{"compound": "trigonal ScGa3Al2(01-12) slab", "space_group": "P-3m1", "method": "r²SCAN", "surface energy [J/m2]": 0.98}
{"compound": "rhombohedral HfW6O12(52-70) slab", "space_group": "R-3", "method": "r²SCAN", "surface energy [J/m2]": 0.88}
{"compound": "trigonal barium metatantalate (BaTa2O6)", "space_group": "P-31m", "system": "(10-11) face", "method": "r²SCAN", "surface energy [J/m2]": 0.70}
{"compound": "Ba2NiGe2", "space_group": "C2/m", "system": "(40-1) surface, no spin", "method": "r²SCAN", "surface energy [J/m2]": 0.43}
{"compound": "trigonal Ti2Os(01-12) slab", "space_group": "P-3m1", "method": "r²SCAN", "surface energy [J/m2]": 2.36}
{"compound": "orthorhombic Ta2Au6Al(001) slab", "space_group": "Fmmm", "method": "r²SCAN", "surface energy [J/m2]": 1.02}
{"compound": "trigonal Os2Si(0001) slab", "space_group": "P-3m1", "method": "r²SCAN+rVV10", "surface energy [J/m2]": 2.49}
{"compound": "monoclinic Bi5Ru2O12(10-1) slab", "space_group": "C2/m", "method": "r²SCAN", "surface energy [J/m2]": 0.36}
{"compound": "orthorhombic ZrWMn(121) slab", "space_group": "Imma", "method": "r²SCAN", "surface energy [J/m2]": 2.48}
{"compound": "orthorhombic GeRuO4(130) slab", "space_group": "Cmmm", "method": "r²SCAN", "remark": "may be polar", "surface energy [J/m2]": 1.75}
{"compound": "cubic NiV3O6(211) slab", "space_group": "Ia-3", "method": "r²SCAN", "surface energy [J/m2]": 1.31}
{"compound": "RhAl", "space_group": "Pnma", "system": "(101) surface", "method": "r²SCAN", "surface energy [J/m2]": 1.75}
{"compound": "orthorhombic Y2Ge5(110) slab", "space_group": "Immm", "method": "r²SCAN", "surface energy [J/m2]": 0.88}
{"compound": "Cs2AgVS4", "space_group": "Fddd", "system": "(013) surface", "method": "r²SCAN", "surface energy [J/m2]": 0.19}
{"compound": "triclinic Li8Ba16Sc8AlSi15(001) slab", "space_group": "P1", "method": "r²SCAN", "surface energy [J/m2]": 0.34}
{"compound": "orthorhombic BaCaSiO4(011) slab", "space_group": "Pnma", "method": "r²SCAN", "surface energy [J/m2]": 0.99}